DFT results

[r2SCAN] hexagonal Mg2HfTa3N6 (P6_3/mcm): density = 11.29 g/cm³, energy above competing phases = -19 meV/atom, cohesive energy = 6.71 eV/atom, states at Fermi level = 0.19 per eV per atom
[r2SCAN+U] Mg9V10O24 (P-1): density = 4.07 g/cm³, energy above competing phases = 87 meV/atom
[r2SCAN] Cu3Mn(BrO3)6 (P-1): density = 4.28 g/cm³, energy above competing phases = 354 meV/atom, cohesive energy = 2.68 eV/atom
[r2SCAN+rVV10] monoclinic BiRuTe (P2_1/c): density = 10.39 g/cm³, energy above competing phases = -29 meV/atom, cohesive energy = 4.15 eV/atom
[r2SCAN] hexagonal Pr2Mn3Cu9As7 (P-6): density = 7.57 g/cm³, energy above competing phases = 31 meV/atom, states at Fermi level = 0.08 per eV per atom
[r2SCAN+rVV10] TmAgTe2 (P-3m1): density = 7.99 g/cm³, energy above competing phases = 5 meV/atom [observed: TmAgTe2 (trigonal, CuScS2 type, P3m1): density = 7.93 g/cm³ (X-ray)]
[r2SCAN+rVV10] Al3Se4 (R-3m): density = 4.46 g/cm³, energy above competing phases = 122 meV/atom, cohesive energy = 3.98 eV/atom, states at Fermi level = 0.16 per eV per atom
[r2SCAN+rVV10] monoclinic SnSe3 (P2_1/m): density = 5.35 g/cm³, energy above competing phases = 158 meV/atom, cohesive energy = 3.07 eV/atom
[r2SCAN+rVV10] wurtsalt ZnZrN2 (P3m1): density = 6.29 g/cm³, energy above competing phases = -53 meV/atom, cohesive energy = 5.49 eV/atom
[r2SCAN+rVV10] monoclinic Li3GdI3Br3 (Cm): density = 4.48 g/cm³, energy above competing phases = 29 meV/atom, cohesive energy = 3.45 eV/atom
[r2SCAN+rVV10] orthorhombic NaPb4Se5 (Immm): density = 7.48 g/cm³, energy above competing phases = 16 meV/atom, cohesive energy = 3.42 eV/atom, states at Fermi level = 0.42 per eV per atom
[r2SCAN] tetragonal Ni2O(PO4) (I4_1/amd): density = 4.61 g/cm³, energy above competing phases = -5 meV/atom, cohesive energy = 5.07 eV/atom, states at Fermi level = 0.09 per eV per atom
[r2SCAN+rVV10] monoclinic Eu2Zn2P3 (C2/m): density = 6.14 g/cm³, energy above competing phases = -7 meV/atom, cohesive energy = 3.70 eV/atom, states at Fermi level = 0.14 per eV per atom
[r2SCAN] orthorhombic FeCo2Si2 (Pmma): density = 6.57 g/cm³, energy above competing phases = 153 meV/atom, cohesive energy = 4.95 eV/atom, states at Fermi level = 0.52 per eV per atom
[r2SCAN] Bi16Ti15MoO56 (P-1): density = 7.44 g/cm³, energy above competing phases = 46 meV/atom, cohesive energy = 5.43 eV/atom
[r2SCAN] orthorhombic Ce2Ni5Cu5 (Pmmm): density = 8.69 g/cm³, energy above competing phases = 25 meV/atom, cohesive energy = 4.43 eV/atom, states at Fermi level = 0.96 per eV per atom
[r2SCAN+rVV10] monoclinic Hg2CdSe3 (Cc): density = 7.21 g/cm³, energy above competing phases = 20 meV/atom, cohesive energy = 2.19 eV/atom
[r2SCAN] Bi3RuTa12O36 (P1): density = 8.71 g/cm³, energy above competing phases = 61 meV/atom, cohesive energy = 6.77 eV/atom
[optB86b-vdW] orthorhombic AgHgBr3 (Cmc2_1): density = 6.17 g/cm³, energy above competing phases = 25 meV/atom
[r2SCAN] trigonal RbAu3Se2 (P-3m1): density = 7.78 g/cm³, energy above competing phases = -23 meV/atom, cohesive energy = 3.18 eV/atom
[revTPSS] monoclinic Sr2MgAg2 (C2/c): density = 4.78 g/cm³, states at Fermi level = 0.59 per eV per atom
[r2SCAN] monoclinic Sr2Pd6As (C2/m): density = 8.58 g/cm³, energy above competing phases = 58 meV/atom, cohesive energy = 4.06 eV/atom, states at Fermi level = 0.51 per eV per atom
[r2SCAN] orthorhombic ThFe2SiC (Cmcm): density = 8.57 g/cm³, energy above competing phases = -34 meV/atom, cohesive energy = 5.94 eV/atom, states at Fermi level = 0.14 per eV per atom
[r2SCAN] CaPdSn (Pnma): density = 6.48 g/cm³, energy above competing phases = -42 meV/atom, cohesive energy = 3.99 eV/atom, states at Fermi level = 0.37 per eV per atom